| formula | space group | case | functional | remark | result |
|---|---|---|---|---|---|
| Y₆P₃TeSe₂ | P1̄, no. 2 | Cl_P (site 2 of 2), site fraction 1/9 | HSE | - | DOS within ~0.4 eV of E_F 0.290 states/eV per atom |
| TaVMnOs | I4/mmm, no. 139 | - | WC | - | DOS within ~0.4 eV of E_F 1.089 states/eV per atom |
| La₃ZnCd₂Ga₉ | F222, no. 22 | - | r²SCAN | - | DOS within ~0.4 eV of E_F 0.292 states/eV per atom; E_mix (ref. LaZnGa₃ and LaCdGa₃, both I4̄m2) 1.105 meV/atom |
| 6R-TaSe2 | R3m | Sb substituting for Se (site 2 of 4), 1 in 16 | r2SCAN+rVV10 | - | DOS within ~0.4 eV of E_F 0.539 states/eV per atom |
| Ba2CuAuO4 | P4/mmm | neutral Cu vacancy, 32-atom cell | r²SCAN | doubtful | DOS within ~0.4 eV of E_F 0.551 states/eV per atom; spin polarization ratio near the Fermi energy -56.25 %; cell spin magnetic moment 3.827 μ_B |
| Zr₂RuGe₂ | P4/mbm, no. 127 | neutral Hᵢ, cell size N_atoms = 30 | HSE | - | DOS within ~0.4 eV of E_F 0.212 states/eV per atom |
| SrRh2SiGe | Cmme | Sb substituting for Si, 1 in 6 | rVV10 | - | DOS within ~0.4 eV of E_F 0.557 states/eV per atom |
| Ba2Zn2Al | C2/m | Au substituting for Zn (9-fold site), 1 in 12 | BEEF-vdW | - | DOS within ~0.4 eV of E_F 0.771 states/eV per atom |
| Y₄SiSbTe₂ | P2/m, no. 10 | P_Te (site 2 of 2), x_P = 25% | GGA-PBEsol | - | DOS within ~0.4 eV of E_F 0.248 states/eV per atom |
| In₄Al₂N₅As | Cm, no. 8 | Si_Al (4-fold site), site fraction 1/6 | r2SCAN+SOC | - | DOS within ~0.4 eV of E_F 0.098 states/eV per atom |
| Sc4PdZnAl2 | R-3m | - | GGA-PBEsol | - | DOS within ~0.4 eV of E_F 0.699 states/eV per atom |
| HfZr₂NbN₄ | P2/m, no. 10 | - | OFR2 | - | DOS within ~0.4 eV of E_F 0.370 states/eV per atom |
| VB₃ | R3̄m, no. 166 | neutral Bᵢ, cell size N_atoms = 32 | LDA | - | DOS within ~0.4 eV of E_F 0.227 states/eV per atom |
| WPt6Ag | P4/mmm | - | AM05 | - | DOS within ~0.4 eV of E_F 0.718 states/eV per atom |
| TiNbSi₄ | C2/m, no. 12 | - | GGA-PBEsol | - | DOS within ~0.4 eV of E_F 0.413 states/eV per atom |
| AgCu₂Al | P4mm, no. 99 | neutral V_Cu (8-fold site), cell size N_atoms = 32 | LDA | - | DOS within ~0.4 eV of E_F 0.279 states/eV per atom |